Calculations on the C49-structured TiSi₂ (111)–TiAl (101) interface with r²SCAN+rVV10 yield an interface spacing of 1.82 Å.
Calculations on the HfSiO₄ (101)–Pt (111) interface with r²SCAN+rVV10 yield an interface spacing of 2.36 Å.
With r²SCAN+rVV10, we obtain for the B-ended TaB₂ (0001)–Ru (0001) interface an interface spacing of 1.87 Å.
With r²SCAN+rVV10, we obtain for the ThO₂ (111)–RuAl (110) interface an interface spacing of 1.66 Å.
With r²SCAN+rVV10, we obtain for the ReO₃ (110)–Cu (111) interface an interface spacing of 1.38 Å.
With r²SCAN+rVV10, we obtain for the diamond-structured C (111)–Pt₃Sn (111) interface an interface spacing of 2.10 Å.
Calculations on the Ta₃N₅ (110)–CuZn (110) interface with r²SCAN+rVV10 yield an interface spacing of 1.79 Å.
With r²SCAN+rVV10, we obtain for Rh(001) on MoO3(100) (molybdite structure) an interface spacing of 1.67 Å.